- Zn2GeSiSbP3 (P1, No. 1): PET-MAD-S 1.6 (machine-learned potential) E_form -0.23 eV per atom
- CaNi2Si (R-3m, No. 166): GGA-PBEsol E_form -0.56 eV per atom
- KScTe2 (P63/mmc, No. 194): GGA-PBEsol E_form -1.24 eV per atom
- Co2CuAl (I4/mmm, No. 139): GGA-PBEsol E_form -0.13 eV per atom
- RbNa2As (Fm-3m, No. 225): AM05 E_form -0.27 eV per atom
- LaInF4 (C2/c, No. 15): r²SCAN E_form -3.46 eV per atom
- NiAl2 (Fm-3m, No. 225): r²SCAN E_form -0.45 eV per atom
- CsRb3Te2 (P-4m2): WC E_form -1.00 eV per atom